DFT-HSE06 run on orthorhombic ZnBaO2 in Pna21, (0 1 0) surface, 11.0 Å thick finished: EA = 1.08 eV